Calculated properties

beta-Ag2Te, (010) slab, d_slab = 4.4 Å by r²SCAN (remark: doubtful: it includes the strain energy of another functional's geometry) -> surface energy 0.29 J/m2